DFT results

[r²SCAN+rVV10] Li2SnBi (P4/mmm): energy width of the hyperbolic regime = 0.86 eV, CIELAB chroma C*ab = 18, L* colour parameter = 94, redness (a*) = -2, b* (yellowness/blueness) = 18, minimum ħω_p over polarizations = 6.17 eV
[r²SCAN+rVV10] Th2NbN3 (Immm): energy width of the hyperbolic regime = 0.00 eV, CIELAB chroma C*ab = 9, L* colour parameter = 66, redness (a*) = 5, b* (yellowness/blueness) = 7, minimum ħω_p over polarizations = 2.62 eV
[r²SCAN+rVV10] PdAsSe (P213): energy width of the hyperbolic regime = 0.00 eV, CIELAB chroma C*ab = 3, L* colour parameter = 72, redness (a*) = 2, b* (yellowness/blueness) = -3, minimum ħω_p over polarizations = 3.59 eV
[r²SCAN+rVV10] KTlGe (P63/mmc): energy width of the hyperbolic regime = 0.39 eV, CIELAB chroma C*ab = 11, L* colour parameter = 69, redness (a*) = 0.00, b* (yellowness/blueness) = -11, solar absorption efficiency of a flat surface = 58 %
[r2SCAN meta-GGA] Ca2GaGe3 (P63/mmc): energy width of the hyperbolic regime = 0.00 eV, CIELAB chroma C*ab = 1, L* colour parameter = 73, redness (a*) = 0.00, b* (yellowness/blueness) = 1, minimum ħω_p over polarizations = 2.66 eV
[r2SCAN meta-GGA] Y2PdIn (Fm-3m): energy width of the hyperbolic regime = 0.00 eV, CIELAB chroma C*ab = 7, L* colour parameter = 68, redness (a*) = 2, b* (yellowness/blueness) = 7, minimum ħω_p over polarizations = 4.65 eV
[r2SCAN meta-GGA] Y3NiC4 (Immm): energy width of the hyperbolic regime = 0.00 eV, CIELAB chroma C*ab = 6, L* colour parameter = 69, redness (a*) = 1, b* (yellowness/blueness) = 6, minimum ħω_p over polarizations = 1.89 eV
[r2SCAN meta-GGA] Mg2AgIn (Fm-3m): energy width of the hyperbolic regime = 0.00 eV, L* colour parameter = 91, minimum ħω_p over polarizations = 7.48 eV
[r²SCAN+rVV10] NiAs-type PtSb: energy width of the hyperbolic regime = 0.00 eV, CIELAB chroma C*ab = 5, L* colour parameter = 86, redness (a*) = -1, b* (yellowness/blueness) = 5, minimum ħω_p over polarizations = 6.52 eV
[r2SCAN meta-GGA] Y2Mg4Cd2Te (I4/mmm): energy width of the hyperbolic regime = 0.00 eV, CIELAB chroma C*ab = 3, L* colour parameter = 87, redness (a*) = -2, b* (yellowness/blueness) = -3, minimum ħω_p over polarizations = 3.83 eV
[r²SCAN+rVV10] HfTiInC (P63mc): energy width of the hyperbolic regime = 0.00 eV, CIELAB chroma C*ab = 5, L* colour parameter = 77, redness (a*) = -2, b* (yellowness/blueness) = 5, minimum ħω_p over polarizations = 1.83 eV
[r²SCAN+rVV10] CaSiBr (P-3m1): energy width of the hyperbolic regime = 0.00 eV, CIELAB chroma C*ab = 11, L* colour parameter = 60, redness (a*) = 1, b* (yellowness/blueness) = -11, solar absorption efficiency of a flat surface = 71 %
[r2SCAN meta-GGA] BaGa3Al2 (I4/mmm): energy width of the hyperbolic regime = 0.06 eV, CIELAB chroma C*ab = 5, L* colour parameter = 82, redness (a*) = 5, b* (yellowness/blueness) = -2, minimum ħω_p over polarizations = 1.81 eV
[r²SCAN+rVV10] Ba3Sn4F2 (I4/mmm): energy width of the hyperbolic regime = 2.26 eV, CIELAB chroma C*ab = 1, L* colour parameter = 85, redness (a*) = -1, b* (yellowness/blueness) = 1, minimum ħω_p over polarizations = 0.14 eV
[r2SCAN meta-GGA] Ca3Mg4Si4 (Immm): energy width of the hyperbolic regime = 0.13 eV, CIELAB chroma C*ab = 6, L* colour parameter = 78, redness (a*) = -2, b* (yellowness/blueness) = -5, solar absorption efficiency of a flat surface = 53 %
[r2SCAN meta-GGA] IrO2 (P42/mnm): energy width of the hyperbolic regime = 0.00 eV, CIELAB chroma C*ab = 15, L* colour parameter = 45, redness (a*) = 15, b* (yellowness/blueness) = -2, minimum ħω_p over polarizations = 3.20 eV